DFT results

double perovskite TaDyBa₂O₆ [I4/m] by DFT (r2SCAN) → ΔEf -3.49 eV per atom
Ir₃FeLa₂ [R3̄m] by DFT (r2SCAN) → modulus of rigidity (G) 51 GPa, Young's modulus 137 GPa
Rh₂Ga₄O₉ [P3̄c1] by hybrid DFT (HSE06) → calculated smallest direct gap 3.50 eV, calculated band gap with SOC 3.46 eV
Ga₂MgTe₄ [I4̄] by r2SCAN+rVV10 → ΔEf -0.57 eV per atom
Sn₂₃Sr₇Sb₂O₃₂ [P1], (010) surface by DFT (r2SCAN) (remark: may be polar) → surface energy per unit area 0.35 J m-2
As₄S₂₉ [P1], phosphorus on the sulfur site (PS) by the study of a defect (r2SCAN+rVV10, against HSE06's band edges) → E_f(defect) at EF = (EV + EC)/2 for the most favorable chemical potentials 1.68 eV
Mo₇S₁₃ [Pmma] by r2SCAN+D4 → calculated energy band gap 0.00 eV
IrCuTe₄ [P2/m], (101̄) surface by r2SCAN+rVV10 → WF 5.14 eV